DFT results

1. MgO [Fm-3m], N on O's site next to N on O's site, charge +1, spin 1/2, about D2h symmetry, nucleus: Mg with 4 O at 1.95 to 2.20 Å and 2 N at 1.97 Å, 1.97 Å from the atom with the most spin, mean of 2 alike: DD-PBE0 on HSE06 geometries (remark: this charge is never the stable one) ²⁵Mg nuclear quadrupole coupling constant 16.2 MHz, Voronoi spin population of the atom -0.003 electrons